Simulation summary

We ran MACE-MPA-0 (machine-learned potential) on CuGeO2 in No. 156 and found that its C11 is 112.8 GPa, its C12 is 124.5 GPa, its C13 is 79.56 GPa, its C33 is 107.7 GPa, its C44 is -5.08 GPa and its highest Gamma-point phonon wavenumber of the calculated cell is 450.5 1/cm.

We ran LDA on HfSeS in No. 156 ((1+1) SL) and found that its average volume per atom is 22.0 Å^3/atom.

We ran LDA on a two-dimensional crystal of MoSeTe (bilayer, one layer rotated by 180°, Te directly above Mo) (remark: doubtful) and found that its IP is 5.69 eV.

We ran GGA-PBEsol on TiSeTe in No. 156 and found that its formation energy from the elements is -0.94 eV atom⁻¹.